[DFT (LDA)] TaWS4 (No. 160), periodic 1/1 multilayer: N(E) within ~0.4 eV of EF = 0.342 states/eV per atom